First-principles data

At the DFT (r2SCAN) level, indium orthovanadate (space group P3121, #152) shows a magnetic moment per atom of 0.00 μB per atom.
At the r2SCAN+rVV10 level, Cu4OI2 (space group C2/m) shows a V/N of 22.5 Å³ per atom.
At the DFT (r2SCAN) level, ZnAl2SiO6 (space group Cmcm, #63) shows a ΔHf of -2.89 eV per atom.
According to DFT (r2SCAN), NaLi4Sc6Cr3O6(CO3)10 (space group P-3, #147) has a V/N of 10.3 Å³ per atom.
According to r2SCAN+U, Fe3RhO6 (space group Cm, #8) has a net magnetization μ₀M with unconstrained spin directions of 0.00 T and a net magnetic moment per magnetic atom with unconstrained spin directions of 0.00 Bohr magnetons.
According to DFT (r2SCAN), TiW3 (space group Immm, #71) has a magnetic moment per atom of 0.00 μB per atom.
According to DFT (r2SCAN), SrTiC (space group P42/m, #84) has a calculated Eg of 0.00 eV.
At the DFT (r2SCAN) level, Ti8VMo3Al4 (space group Pmm2, #25) shows a V/N of 15.9 Å³ per atom.
According to GW (G0W0@r2SCAN), ordered MgTe0.8S0.2 (space group I-4, #82) (start: r²SCAN) has a calculated Eg of 4.13 eV.
According to r2SCAN+rVV10, Cu2Hg2SiSe5 (space group C2221, #20) has a V/N of 23.4 Å³ per atom.
At the hybrid DFT (HSE06) level, LiCuMn3Se4 (space group P-43m, #215) shows a calculated Eg of 2.99 eV.
At the DFT (r2SCAN) level, MgTaN2 (space group I41/amd) shows a magnetic moment per atom of 0.00 μB per atom.
At the DFT (r2SCAN) level, CaCr6Sn (space group I4/mmm) shows a ΔHf of 0.02 eV per atom.
According to DFT (r2SCAN), K5TbCu8F32(112) surface (space group P422, #89) (remark: perhaps lowered by a distortion) has a surface energy of 0.63 J m-2.
According to DFT (r2SCAN), Ta2RuAu (space group P4/mmm, #123) has a V/N of 16.8 Å³ per atom.
At the r2SCAN+rVV10 level, HfSbSiSe6 (space group P-1) shows a V/N of 26.7 Å³ per atom.